## orthorhombic CrNi₂Pt₃ (space group Cmmm)
r²SCAN results
mean atoms-in-molecules (AIM) charge on Cr: 1.09 e
mean atoms-in-molecules (AIM) charge on Ni: 0.36 e
mean atoms-in-molecules (AIM) charge on Pt: -0.60 e

## orthorhombic Cu₂AuGe (space group Pnma)
r²SCAN results
Re(ε) at 633 nm: -12
absorptive part ε_2 of the complex permittivity for 633 nm light: 21

## rhombohedral Mg₂TiSnO₆ (space group R3)
r2SCAN with spin–orbit coupling results
SOC-induced valence-band spin splitting: 20 meV
spin splitting Δ_CB: 0.00 meV

## CaEuAl3O7 (space group P21)
r²SCAN results
average Bader volume of Ca: 12.7 Å3
average Bader volume of Eu: 15.4 Å3
average Bader volume of Al: 3.4 Å3
average Bader volume of O: 16.2 Å3

## orthorhombic Cr₂S₂BrCl (space group Pmm2)
r2SCAN+rVV10 results
net spin moment: 1.00 μB/atom

## Li2CaRuCl8 (space group P-1)
r2SCAN+rVV10 results
mean atoms-in-molecules (AIM) charge on Li: 0.90 e
mean atoms-in-molecules (AIM) charge on Ca: 1.61 e
mean atoms-in-molecules (AIM) charge on Ru: 1.42 e
mean atoms-in-molecules (AIM) charge on Cl: -0.60 e

## tetragonal SrMo₂Si₂C (space group P4/mmm)
r²SCAN results
EFG tensor eigenvalue V_zz for Sr: -5.94 ×10²¹ V/m²
Sr-site field-gradient asymmetry parameter: 0.00
magnitude of the Sr quadrupole coupling constant: 43.8 MHz
highest pure quadrupole resonance frequency of strontium: 7.31 MHz
EFG tensor eigenvalue V_zz for Mo: 17.3 ×10²¹ V/m²
Mo-site field-gradient asymmetry parameter: 0.45

## Sc3AsTe3 (space group P63/m)
r2SCAN+rVV10 results
average Bader volume of Sc: 11.5 Å3
average Bader volume of As: 31.4 Å3
average Bader volume of Te: 43.4 Å3

## triclinic BaV₈O₂₁ (space group P1̄)
r²SCAN results
EFG tensor eigenvalue V_zz for Ba: -8.44 ×10²¹ V/m²
Ba-site field-gradient asymmetry parameter: 0.87
magnitude of the Ba quadrupole coupling constant: 48.2 MHz
highest pure quadrupole resonance frequency of barium: 27.0 MHz

## orthorhombic BiCuSe₂ (space group Pnma)
r2SCAN+rVV10 results
m_h* along a: 1.5 m_0
b-axis hole effective mass: 1.7 m_0
c-axis hole mass m_h,c: 2.4 m_0

## monoclinic K₂Li₂ThS₄ (space group C2/m)
r²SCAN results
electron effective mass along c: 0.73 m_0
electron effective mass along the b axis: 0.76 m_0
effective mass of electrons normal to the (100) plane: 39 m_0

## BaIn4Se7 (space group Pmn21)
r2SCAN+rVV10 shifted to the HSE06 gap results
n_a(589 nm): 3.00
refractive index n_b at 589 nm: 3.00
RI at 589 nm (along c): 2.71